{"formula": "Mo2 Ni1 Pt4 Si5", "sg": "Pm", "case": "+2% uniaxial deformation along [001]", "xc": "r²SCAN", "longest distance from Mo to its first shell of neighbours [Å]": 3.093, "mean transverse strain [%]": -0.668}
{"formula": "Mo3 Se3 Te5 Zr1", "sg": "Pm", "case": "(001) plane strained biaxially by +2.25%", "xc": "PBE+D3(BJ)", "longest distance from Mo to its first shell of neighbours [Å]": 2.996, "strain normal to the (001) plane [%]": -2.405}
{"formula": "Ir6 Mo1 Ti5", "sg": "Pm", "case": "(010) plane strained biaxially by -1.5%", "xc": "GGA-PBEsol", "longest distance from Mo to its first shell of neighbours [Å]": 2.926, "strain normal to the (010) plane [%]": 1.322}
{"formula": "Mo2 Nb2 Se5 Te3", "sg": "Pm", "case": "+1.6% uniaxial deformation along [001]", "xc": "PBE+D3(BJ)", "longest distance from Mo to its first shell of neighbours [Å]": 2.723, "mean transverse strain [%]": -0.277}
{"formula": "Mo1 O4 Zr1", "sg": "P2_1", "case": "+3% uniaxial deformation along [001]", "xc": "GGA-PBEsol", "longest distance from Mo to its first shell of neighbours [Å]": 2.165, "mean transverse strain [%]": -1.012}
{"formula": "Mo1 O3", "case": "isolated sheet, both in-plane lattice constants changed by +0.75%", "xc": "GGA-PBEsol", "remark": "doubtful", "longest distance from Mo to its first shell of neighbours [Å]": 2.145}
{"formula": "WMoS3Te", "sg": "Imm2", "case": "-0.75% biaxial strain in the (010) plane", "xc": "PBE+D3(BJ)", "longest distance from Mo to its first shell of neighbours [Å]": 2.413, "strain normal to the (010) plane [%]": 0.294}
{"formula": "MoReS2Te2", "sg": "Imm2", "case": "-1% biaxial strain in the (001) plane", "xc": "GGA-PBEsol", "longest distance from Mo to its first shell of neighbours [Å]": 2.341, "strain normal to the (001) plane [%]": 1.000}
{"formula": "Mo1 Si4 Ti1", "sg": "Amm2", "case": "(100) plane strained biaxially by +2.4%", "xc": "GGA-PBEsol", "longest distance from Mo to its first shell of neighbours [Å]": 2.995, "strain normal to the (100) plane [%]": -2.170}
{"formula": "Mo3 S4 Se4 Ti1", "sg": "Pmm2", "case": "(010) plane strained biaxially by +2%", "xc": "r2SCAN+rVV10", "longest distance from Mo to its first shell of neighbours [Å]": 2.539, "strain normal to the (010) plane [%]": -0.903}
{"formula": "ordered W0.5Mo0.5Si2", "sg": "C2/m", "case": "+1.5% uniaxial deformation along [001]", "xc": "GGA-PBEsol", "longest distance from Mo to its first shell of neighbours [Å]": 2.614, "mean transverse strain [%]": -0.291}
{"formula": "ordered W0.25Mo0.75S2", "sg": "Imm2", "case": "(010) plane strained biaxially by -1.5%", "xc": "PBE+D3(BJ)", "longest distance from Mo to its first shell of neighbours [Å]": 2.395, "strain normal to the (010) plane [%]": 0.525}
{"formula": "Al6 Fe1 Mo1", "sg": "C2/m", "case": "(100) plane strained biaxially by +1.2%", "xc": "GGA-PBEsol", "longest distance from Mo to its first shell of neighbours [Å]": 2.836, "strain normal to the (100) plane [%]": -0.756}
{"formula": "Hf2 Mo1 Si4 Ti1", "sg": "Pm", "case": "(001) plane strained biaxially by -2%", "xc": "r²SCAN", "longest distance from Mo to its first shell of neighbours [Å]": 2.759, "strain normal to the (001) plane [%]": 2.159}
{"formula": "Mo1 Pt2 Si3", "sg": "Pmc2_1", "case": "(001) plane strained biaxially by +1%", "xc": "GGA-PBEsol", "longest distance from Mo to its first shell of neighbours [Å]": 2.940, "strain normal to the (001) plane [%]": -0.634}
{"formula": "Mo2 Nb1 Ta1 W2", "sg": "Amm2", "case": "(100) plane strained biaxially by +1.6%", "xc": "GGA-PBEsol", "longest distance from Mo to its first shell of neighbours [Å]": 3.261, "strain normal to the (100) plane [%]": -1.153}
{"formula": "WMo3", "sg": "C2/m", "case": "-1% biaxial strain in the (010) plane", "xc": "r²SCAN", "longest distance from Mo to its first shell of neighbours [Å]": 2.743, "strain normal to the (010) plane [%]": 0.882}
{"formula": "ordered W0.25Mo0.75Se2", "sg": "Pmm2", "case": "+0.75% uniaxial deformation along [100]", "xc": "rev-vdW-DF2", "longest distance from Mo to its first shell of neighbours [Å]": 2.545, "mean transverse strain [%]": -0.150}
{"formula": "Mo3CrN4", "sg": "P2/m", "case": "+3% biaxial strain in the (001) plane", "xc": "GGA-PBEsol", "remark": "doubtful", "longest distance from Mo to its first shell of neighbours [Å]": 2.208, "strain normal to the (001) plane [%]": -1.584}
{"formula": "ordered W0.5Mo0.5", "sg": "P2/m", "case": "(001) plane strained biaxially by +2%", "xc": "GGA-PBEsol", "longest distance from Mo to its first shell of neighbours [Å]": 2.778, "strain normal to the (001) plane [%]": -1.657}
{"formula": "Mo1 Si2 Ti1", "sg": "Pmm2", "case": "(001) plane strained biaxially by -0.75%", "xc": "r²SCAN", "longest distance from Mo to its first shell of neighbours [Å]": 3.093, "strain normal to the (001) plane [%]": 0.954}
{"formula": "ordered W0.5Mo0.5O3", "sg": "Pmm2", "case": "(010) plane strained biaxially by +0.5%", "xc": "GGA-PBE", "longest distance from Mo to its first shell of neighbours [Å]": 1.922, "strain normal to the (010) plane [%]": -0.176}
{"formula": "WMo6", "sg": "Fmmm", "case": "+1.5% biaxial strain in the (001) plane", "xc": "GGA-PBEsol", "longest distance from Mo to its first shell of neighbours [Å]": 2.755, "strain normal to the (001) plane [%]": -1.323}
{"formula": "ordered W0.5Mo0.5N", "sg": "Pmma", "case": "(010) plane strained biaxially by -1.2%", "xc": "GGA-PBE", "longest distance from Mo to its first shell of neighbours [Å]": 2.186, "strain normal to the (010) plane [%]": 0.913}
{"formula": "ordered W0.625Mo0.375", "sg": "P2", "case": "P = 8 GPa", "xc": "r²SCAN", "longest distance from Mo to its first shell of neighbours [Å]": 2.722, "change in volume [%]": -2.479}
{"formula": "Ag1 Mo1", "sg": "Cmmm", "case": "(001) plane strained biaxially by +1.6%", "xc": "GGA-PBEsol", "longest distance from Mo to its first shell of neighbours [Å]": 3.457, "strain normal to the (001) plane [%]": -1.439}
{"formula": "Mo1 N1 Si1 W1", "sg": "Pmm2", "case": "+1% uniaxial deformation along [010]", "xc": "GGA-PBE", "longest distance from Mo to its first shell of neighbours [Å]": 2.190, "mean transverse strain [%]": -0.256}
{"formula": "As2 Mo1 Nb1", "sg": "Pmm2", "case": "(010) plane strained biaxially by +3%", "xc": "GGA-PBEsol", "longest distance from Mo to its first shell of neighbours [Å]": 2.574, "strain normal to the (010) plane [%]": -2.350}
{"formula": "Mo1 N3 W2", "sg": "Amm2", "case": "(001) plane strained biaxially by +1%", "xc": "r²SCAN", "longest distance from Mo to its first shell of neighbours [Å]": 2.229, "strain normal to the (001) plane [%]": -0.672}
{"formula": "Mo2 S1 Se2 Te1", "sg": "Cm", "case": "P = 4 GPa", "xc": "PBE+D3(BJ)", "longest distance from Mo to its first shell of neighbours [Å]": 2.691, "change in volume [%]": -6.001}
{"formula": "Cr1 Mo1 N6 Ti4", "sg": "C2/m", "case": "+1.2% uniaxial deformation along [100]", "xc": "GGA-PBEsol", "longest distance from Mo to its first shell of neighbours [Å]": 2.183, "mean transverse strain [%]": -0.342}
{"formula": "Ti3MoCo2", "sg": "Fmm2", "case": "+3% uniaxial strain along [100]", "xc": "GGA-PBE", "remark": "doubtful", "longest distance from Mo to its first shell of neighbours [Å]": 3.198}